Calculated properties

compound; space group; system; functional; result
indium arsenide; F-43m, no. 216; in shear on (001) along [100], other stresses relaxed; DFT (PBEsol); "true shear stress (at 1.4% shear strain) 0.50 GPa; true shear stress (at 3.5% shear strain) 1.25 GPa; true shear stress (at 7% shear strain) 2.49 GPa; true shear stress (at 10.5% shear strain) 3.70 GPa; true shear stress (at 14% shear strain) 4.82 GPa; true shear stress (at 17.5% shear strain) 5.82 GPa"
indium phosphide; F-43m, no. 216; ordered As-for-P substitution (1 per 8 P sites), neutral In8P7As cell of symmetry F-43m, in shear on (111) along [11-2], other stresses relaxed; RPBE; "true shear stress (at 21% shear strain) 3.40 GPa; true shear stress (at 24.5% shear strain) 3.68 GPa; true shear stress (at 28% shear strain) 3.91 GPa; true shear stress (at 31.5% shear strain) 4.08 GPa; true shear stress (at 35% shear strain) 4.20 GPa; true shear stress (at 38.5% shear strain) 4.20 GPa"